Calculated properties

Calculations on Sr_Hf–N_O in ordered Hf0.5Zr0.5O2 (Pc) (spin-1/2 center of approximate C1 symmetry in the 0 charge state, on the O site bonded to 2 Hf and 1 Zr (mean bond length 2.11 Å), polar o-phase, Hf and Zr ordered on alternate (001) planes) with r2SCAN on HSE06 geometries yield a net spin on all the Hf atoms of 0.01 electrons, a net spin on all the N atoms of 0.73 electrons, a net spin on all the O atoms of 0.26 electrons, a net spin on all the Sr atoms of 0.00 electrons and a net spin on all the Zr atoms of 0.00 electrons. Calculations on Vac_Hf–S_O in monoclinic HfO2 (P21/c) (-1 charge state, spin-1/2, at the O site with 3 Hf neighbors at an average distance of 2.08 Å, near-C1 symmetry) with PBEsol on HSE06 geometries (remark: this charge is never the stable one) yield a net spin on all the Hf atoms of 0.04 electrons, a net spin on all the O atoms of 0.40 electrons and a net spin on all the S atoms of 0.56 electrons. Calculations on Y_Hf–P_Si in HfSiO4 (I41/amd) (charge state -1, total spin 1/2, approximate point group C1) with DD-PBE0 on HSE06 geometries (remark: this charge is never the stable one) yield a net spin on all the Hf atoms of 0.03 electrons, a net spin on all the O atoms of 0.47 electrons, a net spin on all the P atoms of 0.49 electrons, a net spin on all the Si atoms of 0.01 electrons and a net spin on all the Y atoms of 0.00 electrons. Calculations on Hf on Zr's site next to Ti on Zr's site in monoclinic ZrO2 (P21/c) (charge -1, spin 1/2, about C1 symmetry) with r2SCAN on HSE06 geometries yield a net spin on all the Hf atoms of 0.00 electrons, a net spin on all the O atoms of 0.08 electrons, a net spin on all the Ti atoms of 0.87 electrons and a net spin on all the Zr atoms of 0.05 electrons.